DFT results

According to optB88-vdW//r²SCAN+rVV10, (benzene)(1,3-cyclohexadiene)ruthenium adsorbed on a full inhibitor layer of bis(dimethylamino)dimethylsilane (bound by SiMe2(NMe2)2 + H* → SiC4H12N* + C2H7N; 2.1 per nm²) on amorphous SiO2 with 4.1 OH per 100 Å² of surface (1.45 nm² of surface per supercell) (remark: not checked against measurements; one patch of a glass that a learned potential made; the slab has a lower form) has a molecular adsorption energy (negative if bound) of -1.03 eV. According to r²SCAN+rVV10, tetraisopropoxohafnium adsorbed on a full inhibitor layer of acetic acid (bound by AcOH + NH2* → C2H3O2* + NH3; 4.3 per nm²), less one molecule per cell, on a-Si3N4 with 4.3 NH2/nm² and 4.3 NH/nm² (1.16 nm² of surface per supercell) (remark: not checked against measurements; crowded by its periodic images; one patch of a glass that a learned potential made; the slab has a lower form) has a molecular adsorption energy (negative if bound) of -1.40 eV.